SiO2HF [P212121] by r²SCAN+rVV10 => magnetic moment per atom 0.00 μB/atom
CaCuOF [P4/nmm] by r2SCAN => calculated density 4.82 g/cm^3, energy above the lowest-energy combination of other phases 360 meV/atom, cohesive energy (E_coh) 4.66 eV/atom